DFT results

Calculations on CoAlO3 (space group R-3) with r2SCANh yield a formation energy of -2.33 eV per atom.
Calculations on Cr5C2Se (space group Cmmm) with DFT-r2SCAN yield a formation energy of -0.04 eV per atom.
With DFT-r2SCAN, we obtain for TiGe3N5 (space group R-3m) a formation energy of -0.46 eV per atom.
Calculations on the calcium ruthenium oxide Ca3RuO5 (space group P21) with DFT-r2SCAN yield a formation energy of -2.51 eV per atom.
With r2SCAN+U, we obtain for Cs4Mn3(AsF6)F9 (space group Pmmn) a formation energy of -2.85 eV per atom.
Calculations on Lu2Ta5V3Fe20 (space group I-4m2) with DFT-PBEsol yield a formation energy of -0.14 eV per atom.
Calculations on the scandium iron silicide Sc2Fe3Si3 (space group P4/nmm) with DFT-r2SCAN yield a formation energy of -0.56 eV per atom.
Calculations on ThCN (space group C2/m) with DFT-r2SCAN yield a formation energy of -1.14 eV per atom.
With r2SCAN+rVV10, we obtain for NbO(SeO3)F (space group P1) a formation energy of -2.08 eV per atom.
Calculations on the titanium vanadium nitride Ti2VN4 (space group Fd-3m) with DFT-r2SCAN yield a formation energy of -1.35 eV per atom.
With DFT-r2SCAN, we obtain for the copper magnesium gold oxide CuMgAuO2 (space group P21/c) a formation energy of -1.43 eV per atom.
Calculations on the iron zinc phosphide FeZnP2 (space group P63/mmc) with DFT-r2SCAN yield a formation energy of -0.09 eV per atom.
Calculations on the calcium yttrium iron oxide CaYFeO4 (space group P4/nmm) with r2SCAN+U yield a formation energy of -2.90 eV per atom.
With DFT-r2SCAN, we obtain for the zirconium titanium oxide Zr2TiO6 (space group C2/c) a formation energy of -3.55 eV per atom.
With r2SCAN+rVV10, we obtain for Sr2SBr2 (space group R-3m) a formation energy of -2.40 eV per atom.
Calculations on ordered NiHf0.5Zr0.5S3 (space group P3m1) with r2SCAN+rVV10 yield a formation energy of -1.22 eV per atom.